* SnP2S6 (R3): a calculation of effective masses (r2SCAN on HSE06's structure, without spin-orbit coupling) direction-averaged hole mass 1.47 m_e, electron effective mass for density of states calculations 0.66 m_e, lightest principal electron mass 0.57 m_e, m*_e along the heaviest axis 1.15 m_e, vertical energy gap from the conduction band edge to the next band up 2.37 eV, DOS effective mass m_d* for holes 5.18 m_e